Computed values

Q: What does DD-PBE0 give for oxygen interstitial in a-InGaZnO₄ (at a site where it rests at charge 0 as a peroxide ion, with O bonded to Ga at 1.95 Å, In at 2.29 Å, and O bonded to Ga at 1.90 Å, Zn at 1.97 Å) (remark: a learned potential made the glass; not checked against measurements, and a related check on crystals missed; a single hole may be bound too weakly; one site in one model)?
A: The transition level below conduction band (0/-1) is 0.62 eV, the transition level below conduction band (-1/-2) is 1.89 eV, the transition level above valence band (0/-1) is 2.81 eV and the transition level above valence band (-1/-2) is 1.54 eV.